Q: What does HSE give for vanadium at the aluminum position in α-Al2O3 (charge -1, spin 3/2, about C3 symmetry, nucleus: O with 3 Al at 1.80 to 1.92 Å and 1 V at 2.03 Å, 2.03 Å from the atom with the most spin, mean of 3 alike)?
A: The ¹⁷O A_iso is 1.90 MHz, the uniaxial hyperfine constant b of the oxygen-17 nucleus (A∥ = a + 2b) is 0.84 MHz, the oxygen-17 quadrupole coupling constant (QCC) is 2.15 MHz, the quadrupolar asymmetry parameter η_Q is 0.75, the spin-up minus spin-down electron count in the atom's Voronoi cell is 0.055 electrons and the PAW-sphere s spin population of the atom is -0.001 electrons.

Q: What does r2SCAN on HSE06 geometries give for osmium at the zirconium position (Os_Zr) in m-ZrO2 (charge +3, spin 1/2, about C1 symmetry, nucleus: O with 1 Os at 1.82 Å and 2 Zr at 2.30 to 2.32 Å, 1.82 Å from the atom with the most spin) (remark: in a test radical the isotropic part was over 25% off the all-electron value)?
A: The ¹⁷O A_iso is -4.19 MHz and the uniaxial hyperfine constant b of the oxygen-17 nucleus (A∥ = a + 2b) is -12.9 MHz.

Q: What does DD-PBE0 on HSE06 geometries give for a complex of sulfur at the oxygen position and tungsten at the hafnium position (S_O–W_Hf) in baddeleyite-type HfO2 (charge -1, spin 3/2, on the O site with 3 Hf at a mean 2.08 Å, about C1 symmetry, nucleus: O with 2 Hf at 1.99 to 2.11 Å and 1 W at 2.02 Å, 2.02 Å from the atom with the most spin)?
A: The ¹⁷O A_iso is 0.23 MHz, the uniaxial hyperfine constant b of the oxygen-17 nucleus (A∥ = a + 2b) is 2.05 MHz, the oxygen-17 quadrupole coupling constant (QCC) is -1.49 MHz and the spin-up minus spin-down electron count in the atom's Voronoi cell is 0.120 electrons.

Q: What does PBEsol on HSE06 geometries give for a complex of magnesium at the hafnium position and silicon at the hafnium position (Mg_Hf–Si_Hf) in HfZrO4 (hafnium zirconium oxide) in Pc (polar orthorhombic phase, Hf and Zr in alternate (001) planes, charge -1, spin 1/2, about C1 symmetry, nucleus: O with 2 Hf at 2.08 to 2.15 Å, 1 Zr at 2.20 Å and 1 O at 2.34 Å, 2.34 Å from the atom with the most spin) (remark: this charge is never the stable one)?
A: The ¹⁷O A_iso is -28.6 MHz, the uniaxial hyperfine constant b of the oxygen-17 nucleus (A∥ = a + 2b) is -41.5 MHz, the oxygen-17 quadrupole coupling constant (QCC) is -2.94 MHz and the spin-up minus spin-down electron count in the atom's Voronoi cell is 0.264 electrons.